Simulation summary

Q: What does r2SCAN on HSE06 geometries give for an indium vacancy in zinc-blende indium phosphide [F-43m, no. 216] (charge -1, spin 1, about C2v symmetry, nucleus: P with 4 In at 2.56 to 2.57 Å, 4.09 Å from the atom with the most spin, mean of 4 alike) (remark: a lower, rearranged state exists; the ground state is unsure; the isotropic part lacks core polarization)?
A: The isotropic ³¹P hyperfine coupling constant is 18.9 MHz and the b(³¹P) (A∥ = a + 2b) is 8.20 MHz.

Q: What does r2SCAN on HSE06 geometries give for a phosphorus substitutional on silicon paired with an oxygen substitutional on nitrogen in β-silicon nitride [P63/m, no. 176] (charge +1, spin 1/2, on the N site with 3 Si at a mean 1.73 Å, about Cs symmetry, nucleus: P with 3 N at 1.65 to 1.66 Å, part of the defect and with the most spin) (remark: this charge is never the stable one; the isotropic part lacks core polarization)?
A: The isotropic ³¹P hyperfine coupling constant is 2104 MHz and the b(³¹P) (A∥ = a + 2b) is 171 MHz.

Q: What does HSE give for interstitial gallium in zinc-blende gallium phosphide [F-43m, no. 216] (charge +2, spin 1/2, about Td symmetry, nucleus: P with 4 Ga at 2.33 to 2.37 Å, 4.57 Å from the atom with the most spin, mean of 12 alike) (remark: the isotropic part lacks core polarization)?
A: The isotropic ³¹P hyperfine coupling constant is 10.5 MHz and the b(³¹P) (A∥ = a + 2b) is 2.14 MHz.

Q: What does r2SCAN on HSE06 geometries give for a phosphorus substitutional on silicon paired with a fluorine substitutional on oxygen in α-quartz silica (charge +1, spin 1/2, about C1 symmetry, nucleus: P with 3 O at 1.53 to 1.55 Å, part of the defect and with the most spin) (remark: this charge is never the stable one; the isotropic part lacks core polarization)?
A: The isotropic ³¹P hyperfine coupling constant is 2936 MHz and the b(³¹P) (A∥ = a + 2b) is 180 MHz.